First-principles data

formula & case & method & remark & result \\
\hline
α-cristobalite SiO2(101) with 4.9 Q3 silanols (single Si-OH) per nm² & reaction Hf-O-H* + SiCl4 → Hf-O-SiCl3* + HCl (next cycle's ligand exchange; following O-H* + HfCl4 → O-HfCl3* + HCl and then O-HfCl3* + H2O → O-HfCl2(OH)* + HCl and then O-HfCl2(OH)* + H2O → O-HfCl(OH)2* + HCl and then O-HfCl(OH)2* + H2O → O-Hf(OH)3* + HCl; the grafted Hf is bonded to one O and one OH of the surface), 1.63 nm² cell & transition-state theory on ωB97M-V//r²SCAN+rVV10 & r2SCAN+rVV10 missed its lab check on barriers; this method's largest rise lies between other states & lg(r/s⁻¹) per free surface site, gas → TS, 1 Torr, 100 °C 3.0; lg(r/s⁻¹) per free surface site, gas → TS, 1 Torr, 200 °C 2.5; lg(r/s⁻¹) per free surface site, gas → TS, 1 Torr, 300 °C 2.2; lg(r/s⁻¹) per free surface site, gas → TS, 1 Torr, 400 °C 2.1 \\
β-Si3N4(0001) with a mixed termination of 6.0 NH and 6.0 F per nm² & etch step (*N)2SiF2 + HCl(g) → (*N)SiClF2 + *NH (HCl breaking the Si-N back bond; once the site has reacted with 1 HF; the site also has a dative bond to *NH2), 1.50 nm² cell & transition-state theory on HSE06-D3(BJ)//r²SCAN+rVV10 with a CCSD(T) cluster correction & r2SCAN+rVV10 missed its lab check on barriers & common logarithm of the rate in s⁻¹ per empty site for crossing the barrier from the gas at 1 Torr and 25 °C -34.2; common logarithm of the rate in s⁻¹ per empty site for crossing the barrier from the gas at 1 Torr and 250 °C -18.7; common logarithm of the rate in s⁻¹ per empty site for crossing the barrier from the gas at 1 Torr and 600 °C -10.4; log10(k/s⁻¹) for barrier crossing from the adsorbed state at 25 °C -29.4; log10(k/s⁻¹) for barrier crossing from the adsorbed state at 250 °C -12.0; log10(k/s⁻¹) for barrier crossing from the adsorbed state at 600 °C -2.8 \\
H-covered Ge(110) with one adatom bound to each topmost Ge & etch step Cl2(g) → Cl (on a further Ge) + Cl (on the site's own Ge and its neighbour Ge), with the surface's Ge-Ge and Ge-Ge (the named bond) parted (the first reaction of Cl2 near the Ge-Ge chain bond of (*Ge)(*GeH)2GeCl), 1.36 nm² cell & transition-state theory on RPBE//r²SCAN+rVV10 & r2SCAN+rVV10 missed its lab check on barriers; another bond may react more easily & common logarithm of the rate in s⁻¹ per empty site for crossing the barrier from the gas at 1 Torr and 25 °C -11.0; common logarithm of the rate in s⁻¹ per empty site for crossing the barrier from the gas at 1 Torr and 250 °C -5.0; common logarithm of the rate in s⁻¹ per empty site for crossing the barrier from the gas at 1 Torr and 600 °C -1.7 \\
2×1 reconstructed (001) surface of 3C-SiC covered with H & reaction SiH2Cl2(g) + H* → SiH2Cl* + HCl(g) (exchange with a surface group; the two bonds swap partners) at a surface Si atom, 1.52 nm² cell & transition-state theory on RPBE//r²SCAN+rVV10 & not checked against measurements & lg(r/s⁻¹) per free surface site, gas → TS, 1 Torr, 1100 °C -8.8; lg(r/s⁻¹) per free surface site, gas → TS, 1 Torr, 1350 °C -7.0; lg(r/s⁻¹) per free surface site, gas → TS, 1 Torr, 1600 °C -5.6 \\
hydroxylated α-Al2O3(0001) surface bearing 15.3 bridging OH per nm² & reaction O-ZnEt* + H2O → O-Zn(OH)* + C2H6 (co-reactant's ligand exchange; following O-H* + ZnEt2 → O-ZnEt* + C2H6; the grafted Zn is bonded to one O and two OH of the surface), 1.37 nm² cell & transition-state theory on rev-vdW-DF2//r²SCAN+rVV10 & r2SCAN+rVV10 missed its lab check on barriers; the reference surface relaxed to a lower form & log_10 r for barrier crossing from the gas phase (r in s⁻¹ per unoccupied site, p = 1 Torr, T = 100 °C) -7.2; log_10 r for barrier crossing from the gas phase (r in s⁻¹ per unoccupied site, p = 1 Torr, T = 200 °C) -5.1; log_10 r for barrier crossing from the gas phase (r in s⁻¹ per unoccupied site, p = 1 Torr, T = 300 °C) -3.7; log_10 r for barrier crossing from the gas phase (r in s⁻¹ per unoccupied site, p = 1 Torr, T = 400 °C) -2.7; log10(k/s⁻¹) from the adsorbed state at 100 °C -4.8; log10(k/s⁻¹) from the adsorbed state at 200 °C -1.1 \\
α-phase AlF3(11-20) & ligand transfer F* + SiCl4 → Cl* + SiFCl3, which hands Cl to a top Al atom (originally bonded to 5 F), 1.39 nm² cell & transition-state theory on HSE06-D3(BJ)//r²SCAN+rVV10 & r2SCAN+rVV10 missed its lab check on barriers; the products lie above the transition state & log10 of the pseudo-first-order rate constant in s⁻¹ per free site, from the gas at 1 Torr and 150 °C 3.1; log10 of the pseudo-first-order rate constant in s⁻¹ per free site, from the gas at 1 Torr and 250 °C 2.5; log10 of the pseudo-first-order rate constant in s⁻¹ per free site, from the gas at 1 Torr and 350 °C 2.1; log10(k/s⁻¹) from the adsorbed state at 150 °C 7.7; log10(k/s⁻¹) from the adsorbed state at 250 °C 8.5; log10(k/s⁻¹) from the adsorbed state at 350 °C 9.1 \\
(100) LiF surface & ligand transfer F* + BCl3 → Cl* + BFCl2, which hands Cl to a top Li atom (originally bonded to 5 F), 1.18 nm² cell & transition-state theory on rev-vdW-DF2//r²SCAN+rVV10 & r2SCAN+rVV10 missed its lab check on barriers; a lower path may exist; the saddle may be that of another motion & log10 of the pseudo-first-order rate constant in s⁻¹ per free site, from the gas at 1 Torr and 150 °C 1.8; log10 of the pseudo-first-order rate constant in s⁻¹ per free site, from the gas at 1 Torr and 250 °C 1.7; log10 of the pseudo-first-order rate constant in s⁻¹ per free site, from the gas at 1 Torr and 350 °C 1.7; log10(k/s⁻¹) from the adsorbed state at 150 °C 6.8; log10(k/s⁻¹) from the adsorbed state at 250 °C 7.9; log10(k/s⁻¹) from the adsorbed state at 350 °C 8.6 \\
hydroxylated wurtzite ZnO(10-10), with 3.0 terminal OH, 3.0 bridging OH and 3.0 H2O per nm² & reaction O-H* + SiH2Cl2 → O-SiH2Cl* + HCl (first ligand exchange), 1.34 nm² cell & transition-state theory on RPBE//r²SCAN+rVV10 & r2SCAN+rVV10 missed its lab check on barriers; a higher saddle may lie on the way; this method's largest rise lies between other states & lg(r/s⁻¹) per free surface site, gas → TS, 1 Torr, 100 °C -5.4; lg(r/s⁻¹) per free surface site, gas → TS, 1 Torr, 200 °C -4.0; lg(r/s⁻¹) per free surface site, gas → TS, 1 Torr, 300 °C -3.1; lg(r/s⁻¹) per free surface site, gas → TS, 1 Torr, 400 °C -2.4 \\
NH-terminated TiN(111) with NH at every N site of the next layer & reaction N-Ti(C5H5)(NMe2)2* + NH3 → N-Ti(C5H5)(NH2)(NMe2)* + HNMe2 (co-reactant's ligand exchange; following N-H* + TiCp(NMe2)3 → N-Ti(C5H5)(NMe2)2* + HNMe2; the grafted Ti is bonded to one N of the surface), 0.93 nm² cell & transition-state theory on RPBE//r²SCAN+rVV10 & r2SCAN+rVV10 missed its lab check on barriers; a higher saddle may lie on the way & lg(r/s⁻¹) per free surface site, gas → TS, 1 Torr, 100 °C -12.0; lg(r/s⁻¹) per free surface site, gas → TS, 1 Torr, 200 °C -9.0; lg(r/s⁻¹) per free surface site, gas → TS, 1 Torr, 300 °C -6.9; lg(r/s⁻¹) per free surface site, gas → TS, 1 Torr, 400 °C -5.5; log10(k/s⁻¹) from the adsorbed state at 100 °C -6.5; log10(k/s⁻¹) from the adsorbed state at 200 °C -2.8 \\
bare anatase TiO2(001) & etch step *TiF3 + HF(g) → *TiF3-F + H (on 1 OH) (HF splitting its H-F bond; once the site has reacted with 3 HF), 1.28 nm² cell & transition-state theory on ωB97M-V//r²SCAN+rVV10 & not checked against measurements; the surface is metastable, as it has a lower form & log10 of the pseudo-first-order rate constant in s⁻¹ per free site, from the gas at 1 Torr and 600 °C 4.3; log10(k/s⁻¹) from the adsorbed state at 25 °C 8.6; log10(k/s⁻¹) from the adsorbed state at 250 °C 10.3; log10(k/s⁻¹) from the adsorbed state at 600 °C 11.1 \\
silicon (100) surface in the 2×1 reconstruction with one chlorine atom at each end of every dimer & etch step (*Si)2(*SiCl)SiCl + ClF(g) → (*Si)2SiClF + *SiCl2 (ClF breaking the Si-Si dimer bond), 1.18 nm² cell & transition-state theory on HSE06-D3(BJ)//r²SCAN+rVV10 & r2SCAN+rVV10 missed its lab check on barriers; a lower path may exist; for an etchant aimed at that atom, though a free one may go elsewhere & common logarithm of the rate in s⁻¹ per empty site for crossing the barrier from the gas at 1 Torr and 25 °C -6.4; common logarithm of the rate in s⁻¹ per empty site for crossing the barrier from the gas at 1 Torr and 250 °C -2.6; common logarithm of the rate in s⁻¹ per empty site for crossing the barrier from the gas at 1 Torr and 600 °C -0.4; log10(k/s⁻¹) for barrier crossing from the adsorbed state at 25 °C 1.3; log10(k/s⁻¹) for barrier crossing from the adsorbed state at 250 °C 5.9 \\
amorphous ZrF4 & ligand transfer F* + SiCl2(CH3)2 → Cl* + SiFCl(CH3)2, which hands Cl to a top Zr atom (originally bonded to 6 F), 1.39 nm² cell & transition-state theory on ωB97M-V//r²SCAN+rVV10 & r2SCAN+rVV10 missed its lab check on barriers; one site of one small amorphous model & log10 of the pseudo-first-order rate constant in s⁻¹ per free site, from the gas at 1 Torr and 150 °C -2.1; log10 of the pseudo-first-order rate constant in s⁻¹ per free site, from the gas at 1 Torr and 250 °C -1.7; log10 of the pseudo-first-order rate constant in s⁻¹ per free site, from the gas at 1 Torr and 350 °C -1.3; log10(k/s⁻¹) from the adsorbed state at 150 °C 3.9; log10(k/s⁻¹) from the adsorbed state at 250 °C 5.5; log10(k/s⁻¹) from the adsorbed state at 350 °C 6.6 \\